First-principles data

Crystal & Symmetry & System & Method & Remark & Result \\
\hline
Hf-Rh-Au compound Hf$_{4}$RhAu & P4/mmm & V$_\text{Rh}^{0}$ defect, 24-site supercell, all Δμ = 0 relative to the elemental phases & mBEEF & doubtful: it includes the strain energy of another functional's geometry & formation enthalpy 2.75 eV \\
YSc$_{4}$CuS$_{8}$ (yttrium scandium copper sulfide) & R3m & As$_\text{S}$ defect (next to 1 Cu and 3 Sc), substitution level 1/16 & GGA-PBEsol & - & substitution energy E$_{sub}$ 2.63 eV \\
BaHBr$_{2}$ & P2/m & V$_\text{H}^{0}$ defect, 32-atom simulation cell & sX-LDA & - & theoretical width of the largest electronic gap close to E$_{F}$ 4.131 eV; theoretical occupied-unoccupied gap 4.131 eV; net spin magnetisation per cell 1 μ_B; largest local spin magnetic moment μ$_{spin}$ 0.376 μ_B \\
Ag-Sn compound Ag$_{3}$Sn & - & (100) film, ~9 Å thick ({11-20} of the parent hexagonal lattice), outermost Ag replaced by Cu & N12 & - & workfunction 3.98 eV \\
LiCaAs & Pnma & (001) surface, 15.7 Å film & MS0 & - & theoretical minimum direct energy gap 1.075 eV \\
Cr-Sn compound CrSn$_{2}$ & Fddd & - & r²SCAN & not the ground state; doubtful & V/N 22.5 Å³/atom \\
MgGeP$_{2}$ & P-4m2 & Se$_\text{P}$ defect, substitution level 1/16 & r²SCAN & - & lattice parameter a 3.893 angstrom; lattice constant c 5.880 angstrom; average nearest-neighbor distance at the 4-coordinate dopant site 2.575 angstrom; relative change in mean atomic volume 1.746 % \\
ordered Ta$_{1.5}$Nb$_{0.5}$CN & P3m1 & - & r²SCAN+rVV10 & - & average DOS within approximately ±0.4 eV of the Fermi level 0.538 states/eV per atom \\